Calculated properties

Formula & Symmetry & System & Functional & Remark & Result \\
\hline
reaction (CH3)2NNH2* → N(CH3)2* + NH2* on Ru(0001) precovered with 1.3 dmpd per nm² & - & 1.59 nm² cell, dmpd: 2,4-dimethylpentadienyl & harmonic transition-state theory on RPBE//rev-vdW-DF2 & may be too fast, as any rise to the separated fragments isn't counted & log10(k_1/s⁻¹), forward step, T = 200 °C 8.7; log10(k_1/s⁻¹), forward step, T = 300 °C 9.5; log10(k_1/s⁻¹), forward step, T = 400 °C 10.1 \\
C-type Y2O3 & - & substitutional Ge impurity at the Y site, 0 charge state, spin-1/2, at the Y site with 6 O neighbors at an average distance of 2.28 Å, near-C3 symmetry & DD-PBE0 on HSE06 geometries & this charge is never the stable one & net unpaired spin on all germanium atoms combined 0.48 electrons; net unpaired spin on all oxygen atoms combined 0.49 electrons; net unpaired spin on all yttrium atoms combined 0.03 electrons \\
amorphous In-Ga-Zn-O (In:Ga:Zn = 2:3:1) & - & In atom (neighbours O at 2.12, 2.12, 2.18, 2.19, 2.22 and 2.23 Å; nearest metal Ga at 3.14 Å; 2.6 Å from the defect) at interstitial H (charge +1; as a hydroxyl; nearest metals Ga at 2.5 Å, In at 2.6 Å, In at 2.8 Å, In at 2.8 Å and In at 3.1 Å) & HSE06 ΔSCF on r2SCAN geometries & not checked against measurements; a learned potential made the glass; without the cell's charged background, about 0.2 eV higher per unit of positive charge & ΔE_B(In 3d) with respect to the pristine-film In average 0.12 eV \\
C1 Ta1 & Fm-3m & unsupported (100) film with a thickness of 0.67 nm, made, 3-layer slab & PBEsol on rescaled r2SCAN geometries & - & density of states at the Fermi level 0.311 states/(eV atom) \\
gas-phase reaction HfH2Cl2 + H2 → HfH3Cl + HCl & - & - & collision-limit rate theory on r2SCAN-D4//ωB97X-D3(BJ) & the same calculation in ωB97M-V missed its lab check on rates; no saddle was found, and the real rate may be far lower & common logarithm of an upper bound on the second-order rate coefficient in cm³ molecule⁻¹ s⁻¹ at 100 °C in the infinite-pressure limit -38.7; common logarithm of an upper bound on the second-order rate coefficient in cm³ molecule⁻¹ s⁻¹ at 200 °C in the infinite-pressure limit -32.2; common logarithm of an upper bound on the second-order rate coefficient in cm³ molecule⁻¹ s⁻¹ at 300 °C in the infinite-pressure limit -28.0; common logarithm of an upper bound on the second-order rate coefficient in cm³ molecule⁻¹ s⁻¹ at 400 °C in the infinite-pressure limit -25.1 \\
Al1 N1 Ti2 & P6_3/mmc & substitutional Fe impurity at the N site & RPBE on r2SCAN geometries & not checked against measurements & defect formation energy of dissolved Fe, chemical potentials set by bulk Fe and N2 6.66 eV \\
low quartz (SiO2) & - & complex formed by a substitutional Zr impurity at the Si site and a native O interstitial, N↑ − N↓ equivalent to 0 μB at q = 0 and 1 μB at q = -1 & DD-r2SCAN & a lower electronic state was found; such values missed their lab check & vertical optical transition energy for electron ionization at q = -1 8.68 eV; vertical PL energy, valence band hole captured by the defect at q = -1 1.90 eV \\
a free-standing (100) film of 6 cation layers cut from polar orthorhombic (Pca21) ZrO2 & - & polar axis c, 1×2 cell, bare, doped with 1 Mg for Zr and 1 O vacancy per 51 Å² cell, dopants in the second cation layer & PBEsol on r2SCAN+rVV10 geometries & the same calculation in r2SCAN+rVV10 missed its lab check; the doped film is only metastable with the dopants in the middle; includes a rearrangement of a face with the dopants in the middle & segregation energy relative to the film centre, negative if favourable -0.699 eV per Mg \\